First-principles data

Calculations on the reaction Zn* + AlCl3(g) → [1 Al in Zn's place, with 1 Cl adsorbed]* + ZnCl2(g) at a top Zn atom (originally bonded to 3 O) on clean (101̄0)-oriented slab of wurtzite ZnO (A = 1.34 nm² per surface cell) with ωB97M-V//r2SCAN+rVV10 (remark: not checked against measurements) yield a reaction energy of the conversion of -2.60 eV. Calculations on the reaction Hf* + 2 BF3(g) → [2 B in Hf's place, with 2 F adsorbed]* + HfF4(g) at a top Hf atom (originally bonded to 6 O) on bare monoclinic HfO2(-111) (1.31 nm² cell) with rev-vdW-DF2//r2SCAN+rVV10 (remark: not checked against measurements) yield a reaction energy of the conversion of -1.91 eV. Calculations on the reaction Al* + SiCl4(g) → [1 Si in Al's place, with 1 Cl adsorbed]* + AlCl3(g) at a top Al atom (originally bonded to 3 O) on adsorbate-free amorphous Al₂O₃ (A = 1.11 nm² per surface cell) with RPBE//r2SCAN+rVV10 (remark: not checked against measurements; one patch of a glass that a learned potential made) yield a reaction energy of the conversion of -1.22 eV. Calculations on the reaction Ti* + ZrCl4(g) → [1 Zr in Ti's place]* + TiCl4(g) at a top Ti atom (originally bonded to 5 O) on bare (110) surface of rutile TiO₂ (A = 1.15 nm² per surface cell) with rev-vdW-DF2//r2SCAN+rVV10 (remark: not checked against measurements; sensitive to the slab's thickness) yield a reaction energy of the conversion of 0.10 eV.